Computed values

CoCuIn (space group P6₃/mmc)
functional: DFT (PBE)
enthalpy of formation: 0.19 eV atom⁻¹